When Sn4 adsorbed on single-layer 1T-PtSe2 (unreacted adsorbed state) is calculated with rev-vdW-DF2 (remark: the same calculation in r2SCAN+rVV10 missed its lab check), the heaped or upright minus flat-lying energy difference is 0.26 eV.